When a wurtzite Al0.67Sc0.33N(0001) film sandwiched between Ti-terminated TiN(111) electrodes under short-circuit conditions (8 cation planes thick, ordered alloy with zigzag chains of the rarer cation, rock-salt TiN strained to fit the film, abrupt single-domain model, with 1/3 H added for each outermost cation at its top interface, polarized away from the top interface, at the interface that the polarization points away from) is calculated with r2SCAN+rVV10 (remark: not checked against measurements; the electrode is strained by up to 5.6%), the maximum N–cation rumpling at the film's termination (positive for N outward) is 0.87 angstrom.